{"formula": "ordered Ga0.75Al0.25Sb", "sg": "Cm", "xc": "r2SCAN meta-GGA", "heat of formation [eV/atom]": -0.22}
{"formula": "Cu1 N1 V3", "sg": "Pm-3m", "xc": "DFT (PBEsol)", "heat of formation [eV/atom]": -0.55}